DFT results

We ran rev-vdW-DF2 on Ti(cyclo[CCHCHCHCH])(N(CH3)2)3 adsorbed on N/Ti-terminated TiN(100) and found that its shortest bond from adsorbate Ti to surface N is 2.36 Å, its shortest bond from adsorbate Ti to surface Ti is 2.88 Å, its shortest bond from adsorbate N to surface Ti is 2.23 Å, its shortest bond from adsorbate C to surface Ti is 2.31 Å, its longest Ti-N bond length within the adsorbate is 2.13 Å and its longest C-N bond length within the adsorbate is 1.47 Å.